First-principles data

Calculations on La4AsN3 [#221] with MACE-MPA-0 (machine-learned potential) yield a volume of 22 Å^3/atom. With SevenNet-0 (machine-learned potential), we obtain for the CuAuBa2 (11-20) surface [#160] (film thickness 6.8 Å) a surface formation energy of 0.3 J/m^2. With PBEsol, we obtain for Ga5InFe2Sc8 [#139] a bulk modulus B_0 of 94 GPa. With SevenNet-l3i5 (machine-learned potential), we obtain for PdMgF4 [#65] (remark: doubtful: it relaxed to a cell whose proportions differ from the given one's by over 8%) a minimum optical phonon frequency ω_min at the Γ point (imaginary modes negative) of 42.23 cm⁻¹.